Crystal  Space group  System  Functional  Result  measured
ZnMnTi2O6  No. 146  -  r²SCAN+U  ρ 4.88 g cm⁻³; E_compound − E_competing phases 9 meV atom⁻¹  -
AuTeBr7  No. 2  -  r²SCAN+rVV10  ρ 4.88 g cm⁻³; E_compound − E_competing phases 17 meV atom⁻¹; cohesive energy (E_coh) 2.14 eV atom⁻¹  -
Na2Sr(OH)2S·6H2O  Cm  -  r²SCAN+rVV10  E_form -1.2 eV atom⁻¹  -
SnVF8  No. 12  -  r²SCAN+rVV10  E_form -2.9 eV atom⁻¹  -
GdHS  No. 194  -  DFT-r2SCAN  ρ 6.72 g cm⁻³; cohesive energy (E_coh) 4.85 eV atom⁻¹  -
CsBe2F5  P321  -  DFT-HSE06  calculated bandgap 9.1 eV  -
rubidium hexafluorotantalate(V) (RbTaF6)  No. 148  -  DD-r²SCANH with spin-orbit coupling  DD-r²SCANH Eg(min. direct) − Eg(fundamental) 0.02 eV  -
Gd2OsO7  No. 51  -  DFT-r2SCAN  ρ 6.34 g cm⁻³; E_compound − E_competing phases 20 meV atom⁻¹; cohesive energy (E_coh) 5.97 eV atom⁻¹  -
CsCl3  No. 123  -  DFT-r2SCAN  ρ 2.44 g cm⁻³; E_compound − E_competing phases 54 meV atom⁻¹; cohesive energy (E_coh) 2.34 eV atom⁻¹  -
Ge2AsP3  Pnma  start: r²SCAN  GW (G₀W₀@r²SCAN)  calculated bandgap 1.9 eV  -
AgO2  No. 205  -  DFT-PBE  rigidity modulus 16 GPa; modulus of elasticity 45 GPa  -
NaCuFe2S4  I-42m  -  DFT-r2SCAN  volume per atom 20 Å3/atom  -
Ag2AuCl5  No. 2  -  DFT-r2SCAN  volume per atom 26 Å3/atom  -
Li8Sb2Te  No. 139  -  DFT-PBEsol  volume per atom 19 Å3/atom  -
K3Na3Au2S4  R32  -  DFT-HSE06  net magnetization 0.0 μB per atom  -
TiNbV  No. 129  -  DFT-r2SCAN  maximum on-site magnetic moment 1.69 μB; volume magnetization μ0M 0.00 T; magnitude of the spin polarisation P at the Fermi energy 0.0 %; energy change from FM to the most stable non-FM ordering -88 meV per magnetic atom  -
V6PtAu  No. 200  -  DFT-r2SCAN  E_form -0.3 eV atom⁻¹  -
Zr2V3Co  No. 194  -  DFT-PBE  rigidity modulus 46 GPa; modulus of elasticity 127 GPa  -
Mg3Zn7Te10  P-4m2  -  DFT-r2SCAN  calculated bandgap 2.0 eV  -
Sn2GeBr5  No. 164  -  r²SCAN+rVV10  E_form -0.7 eV atom⁻¹  -
rhodium diphosphide (RhP2)  No. 58  -  DFT-r2SCAN  net magnetization 0.0 μB per atom  -
Ruddlesden-Popper distrontium titanate  No. 139  -  r²SCAN+rVV10  ρ 5.06 g cm⁻³; E_compound − E_competing phases -10 meV atom⁻¹; cohesive energy (E_coh) 6.30 eV atom⁻¹  density 4.7 g/cm³
Ruddlesden–Popper Cs2PbI4  -  -  r²SCAN+rVV10  volume per atom 53 Å3/atom  -
lithium strontium vanadate (LiSrVO4)  No. 82  -  r²SCAN+rVV10  E_form -2.9 eV atom⁻¹  -
Mn3Ti2V3O12  No. 1  -  r²SCAN+rVV10  net magnetization 0.1 μB per atom  -
Zn2NCl  No. 115  -  r²SCAN+rVV10  volume per atom 16 Å3/atom  -
Si2O3Br2  No. 199  -  DFT-r2SCAN  calculated bandgap 5.3 eV  -
Ti2Cu  I4/mcm  -  DFT-PBE  net magnetization 0.0 μB per atom  -
Sc3BePb  No. 221  -  DFT-r2SCAN  net magnetization 0.0 μB per atom  -
Cs2V2O5  No. 12  -  DFT-r2SCAN  volume per atom 17 Å3/atom  -
KTl2YF6  No. 225  -  DFT-r2SCAN  volume per atom 20 Å3/atom  -
Na2MgSn  No. 194  -  r²SCAN+rVV10  net magnetization 0.0 μB per atom  -